An yttrium atom occupying an aluminum lattice site in aluminium nitride (charge +1, spin 1/2, about Cs symmetry, nucleus: Al with 4 N at 1.85 to 1.91 Å, 1.91 Å from the atom with the most spin, mean of 2 alike) was studied in DD-PBE0 on HSE06 geometries (remark: the isotropic part lacks core polarization), where its ²⁷Al Fermi contact coupling A$_{iso}$ equals -26.3 MHz and its ²⁷Al anisotropic hyperfine constant b (A∥ = a + 2b) equals 0.76 MHz. C on O's site next to Si on Al's site in alpha-Al2O3 [R-3c] (charge +1, spin 1, about C1 symmetry, nucleus: Al with 5 O at 1.83 to 2.03 Å and 1 C at 2.14 Å, 2.14 Å from the atom with the most spin) was studied in DD-PBE0 on HSE06 geometries (remark: the isotropic part lacks core polarization), where its ²⁷Al Fermi contact coupling A$_{iso}$ equals 16.3 MHz and its ²⁷Al anisotropic hyperfine constant b (A∥ = a + 2b) equals 4.09 MHz. The aluminum-aluminum pair ($\mathrm{Al_{Hf}}$–$\mathrm{Al_{Hf}}$) in ordered Hf$_{0.5}$Zr$_{0.5}$O$_{2}$ [Pc, #7] (polar orthorhombic phase, Hf and Zr in alternate (001) planes, charge -1, spin 1/2, about C1 symmetry, nucleus: Al with 6 O at 1.86 to 2.03 Å, part of the defect, 1.86 Å from the atom with the most spin) was studied in DD-PBE0 on HSE06 geometries (remark: this charge is never the stable one; the isotropic part lacks core polarization), where its ²⁷Al Fermi contact coupling A$_{iso}$ equals -29.8 MHz and its ²⁷Al anisotropic hyperfine constant b (A∥ = a + 2b) equals 1.32 MHz. Within DFT-HSE06, an aluminum atom occupying a germanium lattice site in α-quartz germanium(IV) oxide [P3$_{1}$21, #152] (charge 0, spin 1/2, about C1 symmetry, nucleus: Al with 4 O at 1.70 to 1.87 Å, part of the defect, 1.87 Å from the atom with the most spin) (remark: HSE06, which gave the structure, may spread the hole too far; the isotropic part lacks core polarization) is found to have a ²⁷Al Fermi contact coupling A$_{iso}$ of -23.9 MHz and a ²⁷Al anisotropic hyperfine constant b (A∥ = a + 2b) of 0.92 MHz.